crystal, symmetry, case, functional, mass-weighted lattice relaxation ΔQ between the +2 and +1 charge states [amu^½ Å], "max. atomic displacement, +2/+1 [angstrom]"
monoclinic HfO2, P21/c, "vacancy of O, on the O site with 3 Hf neighbours at a mean 2.08 Å, net spin 0 μB at charge +2 and 1 μB at charge +1", DD-r2SCAN, 3.66, 0.22